With r²SCAN + SOC, we obtain for InNi₂Lu₂ (Cmmm, orthorhombic) (a < b setting) (remark: not checked against measurements) a (ρ₀λ)_a, constant mean free path of 9.81 ×10⁻¹⁶ Ω m², a ρ₀λ product along b (constant mean free path approximation) of 29.7 ×10⁻¹⁶ Ω m², a resistivity–mean free path product for transport along c, constant-λ approximation of 11.5 ×10⁻¹⁶ Ω m² and an orientation-averaged ρ₀λ figure of merit in the constant-mean-free-path approximation of 13.5 ×10⁻¹⁶ Ω m².